According to transition-state theory on optB88-vdW//r2SCAN+rVV10, (tert-butylimido)tris(dimethylamido)tantalum adsorbed on a full inhibitor layer of butanethiol (bound by BuSH → C4H9S* + ½ H2; 5.9 per nm²) on clean Mo(110) (1.54 nm² surface unit cell, gas-phase pressure of 10 Pa) (remark: not checked against measurements; with estimated vibrations) has a log10 of the fractional coverage of physisorbed or chemisorbed intact molecules in equilibrium with the gas at 250 °C, not counting reactions of -8.6.

At the optB88-vdW//r2SCAN+rVV10 level, the reaction [C6H6N]* + Ta(NMe2)5 → NMe2* + [C6H6N]Ta(NMe2)4* (Ta(NMe2)5 = pentakis(dimethylamido)tantalum) at a full inhibitor layer of aniline (bound by aniline → C6H6N* + ½ H2; 3.9 per nm²), less one molecule per cell, on bare TaN(100) (cubic, distorted) (lateral cell area: 1.54 nm²) (remark: not checked against measurements; from a constrained structure, not a true saddle; its electronic state is in doubt; the ideal slab's distortion is peculiar to this cell) shows an E_TS relative to the separated reactants of 4.96 eV and a surface reaction barrier starting from the adsorbed state of 6.25 eV.

At the r2SCAN+rVV10 level, the reaction O-H* + HfCl4 → O-HfCl3* + HCl at a full inhibitor layer of p-toluidine (bound by toluidine + OH* → C7H8N* + H2O; 4.2 per nm²) on amorphous HfO2 with 6.7 OH/nm² (lateral cell area: 1.19 nm²) (remark: an unconfirmed saddle; one patch of a glass that a learned potential made; other bonds change too) shows an atoms-in-molecules (AIM) charge of the reacting H atom at the transition state of 0.45 e, an atoms-in-molecules (AIM) charge of the reacting Hf atom at the transition state of 2.53 e and an atoms-in-molecules (AIM) charge of the reacting Cl atom at the transition state of -0.51 e.

According to transition-state theory on ωB97M-V//r2SCAN+rVV10, bis(1-dimethylamino-2-propoxo)copper adsorbed on methylated amorphous SiO2 with 2.8 × 10¹⁴ Si-CH3/cm² and 1.4 × 10¹⁴ OH/cm² (SiOCH model) (lateral cell area: 1.45 nm²) (remark: not checked against measurements; one patch of a glass that a learned potential made; the slab may have a lower form) has an Arrhenius activation energy of molecular desorption at 250 °C of 1.35 eV, a log10(k_des/s⁻¹) for molecular desorption at 150 °C of 3.0, a log10(k_des/s⁻¹) for molecular desorption at 250 °C of 6.1, a log10(k_des/s⁻¹) for molecular desorption at 350 °C of 8.2 and a log10(k_des/s⁻¹) for molecular desorption at 450 °C of 9.7.

According to r2SCAN+rVV10, the reaction Ru(dmpd)2 → Ru(dmpd)* + dmpd* (Ru(dmpd)2 = bis(2,4-dimethylpentadienyl)ruthenium) on clean Pt(111) (lateral cell area: 1.07 nm²) (remark: not checked against measurements; its electronic state is in doubt) has a reaction energy from the separated reactants to the adsorbed products of -3.84 eV.

According to transition-state theory on r2SCAN+rVV10, the reaction [C2H5O]* + HfCl4 → Cl* + [C2H5O]HfCl3 at a full inhibitor layer of ethanol (bound by EtOH → C2H5O* + ½ H2; 5.4 per nm²) on clean Co(0001) (1.47 nm² surface unit cell, gas-phase pressure of 10 Pa) (remark: not checked against measurements; a lower path may exist; from a constrained structure, not a true saddle; the top may be a constrained point on the way into the layer; with estimated vibrations) has a log10 of the forward prefactor in s⁻¹ at 250 °C, with the adsorbed state as the initial state of 12.1, a log k (base 10, k in s⁻¹) for the surface reaction from the adsorbed state at 250 °C of 4.1 and a log10 of the reaction probability per surface collision at 250 °C of -9.8.

According to transition-state theory on rev-vdW-DF2//r2SCAN+rVV10, MoCl5 adsorbed on Si0.5Ge0.5(100)-(2×1), with one H on each dimer atom (1.22 nm² cell) (remark: not checked against measurements; one random arrangement of the alloy) has an Arrhenius activation energy of molecular desorption at 250 °C of 0.70 eV, a log10(k_des/s⁻¹) for molecular desorption at 150 °C of 8.3, a log10(k_des/s⁻¹) for molecular desorption at 250 °C of 9.9, a log10(k_des/s⁻¹) for molecular desorption at 350 °C of 11.0 and a log10(k_des/s⁻¹) for molecular desorption at 450 °C of 11.7.

At the rev-vdW-DF2//r2SCAN+rVV10 level, the reaction Ru(EtCp)2 → Ru(EtCp)* + EtCp* (Ru(EtCp)2 = bis(ethylcyclopentadienyl)ruthenium) on bare TiC(100) (1.21 nm² cell) (remark: not checked against measurements) shows an energy of the adsorbed products relative to the separated reactants, with surface annealing of -0.61 eV.

At the transition-state theory on rev-vdW-DF2//r2SCAN+rVV10 level, HfCl4 adsorbed on a full inhibitor layer of 3-hexyne (bound by hexyne + H* → C6H11*; 2.8 per nm²), less one molecule per cell, on wurtzite CoO(0001) with 5.7 bridging OH per nm² (a model of cobalt's native oxide) (1.40 nm² cell, gas at 10 Pa) (remark: not checked against measurements; this method nearly closes the oxide's gap; with estimated vibrations) shows a log10 of the fractional coverage of physisorbed or chemisorbed intact molecules in equilibrium with the gas at 250 °C, not counting reactions of 0.0.

According to transition-state theory on optB88-vdW//r2SCAN+rVV10, the reaction O-H* + MoCl5 → O-MoCl4* + HCl at a full inhibitor layer of (dimethylamino)dimethyl(3,3,3-trifluoropropyl)silane (bound by SiMe2(C2H4CF3)(NMe2) + H* → SiC5H10F3* + C2H7N; 1.8 per nm²) on amorphous Al2O3 with 7.2 OH/nm² (1.11 nm² surface unit cell, gas-phase pressure of 10 Pa) (remark: not checked against measurements; an unconfirmed saddle; one patch of a glass that a learned potential made; the slab has a lower form; with estimated vibrations) has a log10 of the net rate per site in s⁻¹ at 250 °C, ignoring competing reactions of -4.8, a log10 of the net rate per site in s⁻¹ at 400 °C, ignoring competing reactions of -4.2 and a log10 of the net rate per site in s⁻¹ at 550 °C, ignoring competing reactions of -3.8.

According to transition-state theory on rev-vdW-DF2//r2SCAN+rVV10 (no better than guessing on published processes), the initial uptake of (cyclopentadienyl)tris(dimethylamido)hafnium with no inhibitor on clean Pt(111) vs. amorphous SiO2 with 4.1 OH/nm² (p_precursor = 10 Pa) (remark: this method missed its lab check on sticking probabilities; first steps on ideal surfaces, not a film's selectivity; one patch of a glass that a learned potential made; the slab has a lower form; this approach missed its lab check on selectivity; uptake on Pt(111) may be too high) has a log10[uptake rate on Pt(111) / uptake rate on SiO2] at 150 °C of 0.0, a log10[uptake rate on Pt(111) / uptake rate on SiO2] at 250 °C of 0.0 and a log10[uptake rate on Pt(111) / uptake rate on SiO2] at 350 °C of 0.0.

According to transition-state theory on optB88-vdW//r2SCAN+rVV10, the reaction Mo(CO)6 → Mo(CO)5* + CO* at a full inhibitor layer of benzenethiol (bound by PhSH → C6H5S* + ½ H2; 2.8 per nm²), less one molecule per cell, on bare TiN(100) surface (1.78 nm² surface unit cell, gas-phase pressure of 10 Pa) (remark: not checked against measurements; the inhibitors move aside, over an unknown barrier; with estimated vibrations) has a log10 of the rate constant of the reverse reaction in s⁻¹ at 250 °C of 4.8.

According to r2SCAN+rVV10, the reaction C4H3S* + H2 → thiophene + H* at a full inhibitor layer of thiophene (bound by thiophene → C4H3S* + ½ H2; 4.7 per nm²) on clean Cu(111) (lateral cell area: 1.48 nm²) has a zero-point correction to the activation energy measured from the separated reactants of 0.04 eV.

According to transition-state theory on optB88-vdW//r2SCAN+rVV10, the reaction C4H7O* + H2O → butanal + OH* at a full inhibitor layer of butanal (bound by butanal → C4H7O* + H*; 3.8 per nm²) on bare TiSi2(001) in the C54 phase (1.57 nm² surface unit cell, gas-phase pressure of 10 Pa) (remark: r2SCAN+rVV10 missed its lab check on layers' densities and losses; the slab has a lower form) has an Arrhenius activation energy for desorption of the gaseous product at 250 °C of 1.35 eV and a log10(k_des/s⁻¹) of the gaseous product at 250 °C of 4.6.

At the transition-state theory on r2SCAN+rVV10 level, the reaction Ru(chd)(CO)3 → Ru(chd)(CO)2* + CO* (Ru(chd)(CO)3 = tricarbonyl(1,3-cyclohexadiene)ruthenium) on OH-terminated disordered RuO2 layer on Ru(0001) at 3.8 OH/nm², modelling native ruthenium oxide (1.57 nm² surface unit cell, gas-phase pressure of 10 Pa) (remark: this method missed its lab check on sticking probabilities; a lower, reacted state exists; one patch of a glass that a learned potential made; with estimated vibrations) shows a log10 of the forward prefactor in s⁻¹ at 250 °C, with the adsorbed state as the initial state of 11.7 and a log k (base 10, k in s⁻¹) for the surface reaction from the adsorbed state at 250 °C of 3.4.

At the optB88-vdW//r2SCAN+rVV10 level, dimethylbis(methylcyclopentadienyl)hafnium adsorbed on a full inhibitor layer of aniline (bound by aniline → C6H6N* + ½ H2; 2.7 per nm²), less one molecule per cell, on clean W(110) (lateral cell area: 1.48 nm²) (remark: not checked against measurements) shows a molecular E_ads, negative for exothermic adsorption of -1.27 eV.

At the transition-state theory on r2SCAN+rVV10 level, the reaction C4H7O2* + H2O → nPrCOOH + OH* at a full inhibitor layer of butanoic acid (bound by nPrCOOH → C4H7O2* + ½ H2; 6.3 per nm²) on clean Ru(0001) (1.57 nm² surface unit cell, gas-phase pressure of 10 Pa) (remark: this method missed its lab check on layers' densities and losses; includes a rearrangement of the surface; the saddle may be that of another motion) shows a log10 of the net rate per site in s⁻¹ at 150 °C, ignoring competing reactions of -12.0, a log10 of the net rate per site in s⁻¹ at 250 °C, ignoring competing reactions of -8.2, a log10 of the net rate per site in s⁻¹ at 350 °C, ignoring competing reactions of -5.7 and a log10 of the net rate per site in s⁻¹ at 450 °C, ignoring competing reactions of -3.9.

At the r2SCAN+rVV10 level, the reaction Si-H* + MoCl5 → Si-Cl* + MoHCl4 on (OH + H)/Si(100)-(2×1) (1 OH and 1 H per dimer, all OH on the same side of the row) (lateral cell area: 1.18 nm²) (remark: this method missed its lab check on barriers; a lower path may exist) shows an E_TS relative to the separated reactants of -0.41 eV.

According to optB88-vdW//r2SCAN+rVV10, tetrakis(dimethylamido)hafnium adsorbed on H-passivated Ge(100)-2×1 with each dimer atom bonded to one H (lateral cell area: 1.28 nm²) (remark: not checked against measurements) has a molecular E_ads, negative for exothermic adsorption of -0.85 eV.

At the transition-state theory on r2SCAN+rVV10 level, HfCl4 adsorbed on a full inhibitor layer of butanethiol (bound by BuSH → C4H9S* + H*; 3.6 per nm²) on clean CoSi2(111) surface with Si-Co-Si trilayer termination (1.10 nm² surface unit cell, gas-phase pressure of 10 Pa) (remark: not checked against measurements; with estimated vibrations) shows a log10 of the fractional coverage of physisorbed or chemisorbed intact molecules in equilibrium with the gas at 250 °C, not counting reactions of -9.1.

According to optB88-vdW//r2SCAN+rVV10, the reaction MoO2Cl2 → MoOCl2* + O* at a full inhibitor layer of butanethiol (bound by BuSH → C4H9S* + H*; 4.4 per nm²) on bare NiSi(010), in the setting Pnma, whose b is the shortest axis (1.13 nm² cell) (remark: not checked against measurements; from a constrained structure, not a true saddle; the slab has a lower form) has an E_TS relative to the separated reactants of 0.17 eV and an increase in TS energy caused by the inhibitor, relative to the uninhibited surface, each at its best site of 1.71 eV.

According to transition-state theory on rev-vdW-DF2//r2SCAN+rVV10 (no better than guessing on published processes), the initial uptake of bis(acetylacetonato)dicarbonylruthenium with no inhibitor on oxidised Co versus amorphous SiO2 pair: wurtzite CoO(0001) (5.7 bridging OH nm⁻²) against SiO2 with 4.1 OH nm⁻² (p_precursor = 10 Pa) (remark: this method missed its lab check on sticking probabilities; first steps on ideal surfaces, not a film's selectivity; one patch of a glass that a learned potential made; the limits are for a further step that takes 1 s or no time; the slab has a lower form; this approach missed its lab check on selectivity; this method nearly closes the oxide's gap; uptake on SiO2 is rough; uptake on oxidised Co may be too low) has a lower limit of log10 of the uptake rate on oxidised Co over that on SiO2 at 150 °C of -2.0, a lower limit of log10 of the uptake rate on oxidised Co over that on SiO2 at 250 °C of 1.5, a lower limit of log10 of the uptake rate on oxidised Co over that on SiO2 at 350 °C of -1.6, a log10 of the oxidized-Co/SiO2 uptake rate ratio, upper limit, at 150 °C of 3.9, a log10 of the oxidized-Co/SiO2 uptake rate ratio, upper limit, at 250 °C of 3.0 and a log10 of the oxidized-Co/SiO2 uptake rate ratio, upper limit, at 350 °C of 1.8.

According to optB88-vdW//r2SCAN+rVV10, MoCl5 adsorbed on a full inhibitor layer of bis(dimethylamino)dimethylsilane (bound by SiMe2(NMe2)2 + H* → SiC4H12N* + C2H7N; 2.0 per nm²), less one molecule per cell, on amorphous MoO3 with 4.1 × 10¹⁴ OH/cm² (model of Mo native oxide) (lateral cell area: 1.46 nm²) (remark: not checked against measurements; it binds more strongly between the inhibitors; one patch of a glass that a learned potential made) has a molecular E_ads, negative for exothermic adsorption of -1.51 eV.

At the rev-vdW-DF2//r2SCAN+rVV10 level, HfCl4 adsorbed on a full inhibitor layer of (dimethylamino)trimethylsilane (bound by SiMe3(NMe2) → SiC5H14N* + ½ H2; 1.9 per nm²), less one molecule per cell, on bare Ir(111) (1.59 nm² cell) (remark: not checked against measurements) shows a molecular E_ads, negative for exothermic adsorption of -2.10 eV.

According to transition-state theory on optB88-vdW//r2SCAN+rVV10 (no better than guessing on published processes), the initial uptake of Mo(CO)6 with no inhibitor on pristine TiN(100) against an amorphous SiO2 surface carrying 4.1 OH groups per nm² (p_precursor = 10 Pa) (remark: r2SCAN+rVV10 missed its lab check on sticking probabilities; first steps on ideal surfaces, not a film's selectivity; one patch of a glass that a learned potential made; the limits are for a further step that takes 1 s or no time; the slab has a lower form; this approach missed its lab check on selectivity; uptake on TiN(100) may be too high) has a lower limit of log10(uptake rate on TiN(100) / uptake rate on SiO2) at 350 °C of 3.2 and an upper bound on log10(r_TiN(100)/r_SiO2) at 350 °C of 6.1.

At the transition-state theory on r2SCAN+rVV10 level, the reaction Ru(EtCp)* + H2 → RuH(EtCp)* + H* (with that H on an atom that held the fragment) on Cu2O(100) with 5.6 bridging OH per nm² (a model of copper's native oxide), carrying the product of O-H* + Ru(EtCp)(dmpd) → O-Ru(EtCp)* + Hdmpd (1.43 nm² cell, gas at 10 Pa) (remark: not checked against measurements; the precursor's own reaction is doubtful) shows an Arrhenius activation energy for reaction from the adsorbed state (250 °C) of 0.94 eV, a log10 of the forward prefactor in s⁻¹ at 250 °C, with the adsorbed state as the initial state of 10.9, a log k (base 10, k in s⁻¹) for the surface reaction from the adsorbed state at 250 °C of 1.9, a log10 of the rate constant of the reverse reaction in s⁻¹ at 250 °C of 3.9 and a log10 of the site-normalized forward reaction rate in s⁻¹ at 250 °C, treating the reaction as irreversible of -5.9.